Computed values

DFT-r2SCAN gives AlN (aluminum nitride) [P6$_{3}$mc] (wurtzite structure, in shear on (10-10) along [0001], other stresses relaxed) (remark: past the first instability in r2SCAN) a strain normal to the shear plane at 28% shear strain of -4.3 %, a strain normal to the shear plane at 31.5% shear strain of -5.9 %, a strain normal to the shear plane at 32.4% shear strain of -6.4 % and a strain normal to the shear plane at 33.2% shear strain of -7.3 %.
DFT-r2SCAN gives SiO$_{2}$ (silicon dioxide) [P3$_{1}$21] (α-quartz structure, in biaxial tension in (0001), equal strains in the plane, free along its normal) an out-of-plane strain at 6.2% biaxial strain of -1.7 %, an out-of-plane strain at 6.5% biaxial strain of -2.0 %, an out-of-plane strain at 7% biaxial strain of -2.7 %, an out-of-plane strain at 8% biaxial strain of -4.0 %, an out-of-plane strain at 10% biaxial strain of -6.6 % and an out-of-plane strain at 12% biaxial strain of -9.4 %.